First-principles data

SrSb4O6Br2 (I4/mmm), -1.5% biaxial strain in the (001) plane; r²SCAN+D3(BJ); energy relative to the unstrained cell: 5.053 meV/atom; mean in-plane stress, positive in tension: -3.069 GPa
BaAg2GeSe3S (Cm), +1.5% biaxial strain in the (010) plane; r2SCAN; energy relative to the unstrained cell: 2.330 meV/atom; mean in-plane stress, positive in tension: 0.992 GPa
Ga6NP5 (P3m1), -1% biaxial strain in the (0001) plane; r2SCAN; energy relative to the unstrained cell: 2.549 meV/atom; mean in-plane stress, positive in tension: -2.188 GPa
Co5GaC2 (Immm), -0.5% biaxial strain in the (001) plane; PBEsol (remark: doubtful); energy relative to the unstrained cell: 0.487 meV/atom; spin polarisation near the Fermi level: -7.26 %